Simulation summary

When interstitial C near the interface of SiO2 on 4H-SiC(11-20) (0.9 Å into the 4H-SiC from interface 1, bonded to 1 C + 2 Si at charge +2, bonded to 1 C + 3 Si at charge -2) is calculated with TASK (remark: one site in one model; one charge is only metastable; a lower state of another sort isn't counted; the defect moves or rebonds away from this site; the same calculation in HSE06 missed its lab check), the position of the 0/-1 charge transition level relative to the valence-band maximum of 4H-SiC is 3.31 eV.